Fe2CoPtB2 in Fmm2, orthorhombic, neutral missing B atom, 36 atoms per supercell, pure elements as reference by PBEsol => formation energy 0.72 eV
Mg6LaCu2 in P4/mmm, tetragonal by r²SCAN+SOC => density of states within about 0.4 eV of the Fermi level 0.503 states/eV per atom
MgAg3 in C2/m, monoclinic, neutral antisite Mg on the Ag sublattice (site 3 of 3), silver-rich, 32 atoms/cell by r²SCAN => formation energy 0.43 eV
Ta2VSi2(100) surface in P4/mbm, tetragonal, slab thickness = 6.4 Å by r²SCAN => work function 4.42 eV